Simulation summary

Formula  Case  Theory  Remark  Result
amorphous In-Ga-Zn oxide (In:Ga:Zn = 2:1:3)  Zn atom (neighbours O at 1.93, 1.93, 1.95 and 2.07 Å; nearest metal Zn at 2.71 Å; 2.78 Å from the defect) at interstitial H (charge +1; as a hydroxyl; nearest metals In at 2.7 Å, In at 2.8 Å, Zn at 2.8 Å, Zn at 2.8 Å and Ga at 3.1 Å)  HSE06 on r2SCAN geometries  such values missed their lab check; a learned potential made the glass; includes a lasting rearrangement of the glass; the sign means little, as η is near 1  ⁶⁷Zn quadrupole coupling C_Q (eQV_zz/h) -11.5 MHz; quadrupolar asymmetry parameter η$_Q$ 0.86
amorphous In-Zn oxide (In:Zn = 1:2)  Zn atom (bonded to 4 O; 2.13 Å from the defect) at an O vacancy (charge +2; the missing O was bonded to 5 Zn; nearest metals Zn at 2.0 Å, Zn at 2.1 Å, Zn at 2.1 Å, Zn at 2.5 Å and Zn at 2.5 Å)  DFT-r2SCAN  such values missed their lab check; a learned potential made the glass; includes a lasting rearrangement of the glass  ⁶⁷Zn quadrupole coupling C_Q (eQV_zz/h) 29.0 MHz; quadrupolar asymmetry parameter η$_Q$ 0.50
amorphous indium gallium zinc oxide with an atomic ratio of In:Ga:Zn = 1:3:2  Zn atom (with a share of the trapped electrons; neighbours O at 1.94 and 1.98 Å; nearest metal Zn at 2.43 Å; 3.74 Å from the defect) at an O vacancy holding one H (charge -1; as H on metal; the missing O was bonded to 2 Ga and 2 Zn; nearest metals Ga at 1.8 Å, Zn at 2.2 Å, Ga at 2.4 Å, Zn at 3.3 Å and Ga at 3.6 Å)  DFT-r2SCAN  such values missed their lab check; a learned potential made the glass; metals trap two of the electrons, and in HSE06 such forms are almost never as stable as charge +1  ⁶⁷Zn quadrupole coupling C_Q (eQV_zz/h) 43.8 MHz; quadrupolar asymmetry parameter η$_Q$ 0.27
gallium zinc oxide (amorphous, 1 Ga per 1 Zn)  Zn atom (neighbours O at 1.97, 1.98 and 2.06 Å; H at 1.62 Å; nearest metal Ga at 3.02 Å; 1.62 Å from the defect) at interstitial H (charge -1; as H on metal; nearest metals Zn at 1.6 Å, Zn at 1.7 Å, Ga at 3.2 Å, Ga at 3.2 Å and Ga at 3.5 Å)  DFT-r2SCAN  such values missed their lab check; a learned potential made the glass; usually not the lowest form at this charge; includes a lasting rearrangement of the glass  ⁶⁷Zn quadrupole coupling C_Q (eQV_zz/h) -22.5 MHz; quadrupolar asymmetry parameter η$_Q$ 0.66
amorphous indium gallium zinc oxide with an atomic ratio of In:Ga:Zn = 1:3:6  Zn atom (bonded to 4 O at 1.94 to 2.10 Å), sample 7, generated by quenching, no defect introduced  DFT-r2SCAN  such values missed their lab check; a learned potential made the glass  ⁶⁷Zn quadrupole coupling C_Q (eQV_zz/h) 24.5 MHz; quadrupolar asymmetry parameter η$_Q$ 0.33
indium zinc oxide (amorphous, 1 In per 3 Zn)  Zn atom (bonded to 4 O; 3.54 Å from the defect) at an O vacancy holding one H (charge +1; as H on metal; the missing O was bonded to 1 In and 3 Zn; nearest metals Zn at 2.0 Å, Zn at 2.1 Å, In at 2.4 Å, Zn at 2.8 Å and Zn at 3.4 Å)  LAK on r2SCAN geometries  such values missed their lab check; a learned potential made the glass  ⁶⁷Zn quadrupole coupling C_Q (eQV_zz/h) 23.0 MHz
amorphous indium gallium zinc oxide with an atomic ratio of In:Ga:Zn = 1:4:1  Zn atom (bonded to 4 O; 2.45 Å from the defect) at interstitial H (charge -1; as H on metal; nearest metals Ga at 1.6 Å, Zn at 2.4 Å, Ga at 2.8 Å, Zn at 2.9 Å and Ga at 3.0 Å)  DFT-r2SCAN  such values missed their lab check; a learned potential made the glass; usually not the lowest form at this charge; the sign means little, as η is near 1  ⁶⁷Zn quadrupole coupling C_Q (eQV_zz/h) -27.6 MHz; quadrupolar asymmetry parameter η$_Q$ 0.97
gallium zinc oxide (amorphous, 5 Ga per 1 Zn)  Zn atom (bonded to 4 O; 3.85 Å from the defect) at an O vacancy holding two H (charge +2; as one H on metal and a hydroxyl; the missing O was bonded to 3 Ga; nearest metals Ga at 1.9 Å, Ga at 2.0 Å, Ga at 2.1 Å, Zn at 3.0 Å and Ga at 3.1 Å)  LAK on r2SCAN geometries  such values missed their lab check; a learned potential made the glass; the sign means little, as η is near 1  ⁶⁷Zn quadrupole coupling C_Q (eQV_zz/h) -22.2 MHz